First-principles data

Within DFT-r2SCAN, Be19N12S (P63/mmc, No. 194) is found to have a ρ_calc of 2.67 g cm⁻³, an E_hull (compound itself excluded from the hull) of 195 meV atom⁻¹ and an E_coh of 5.17 eV atom⁻¹.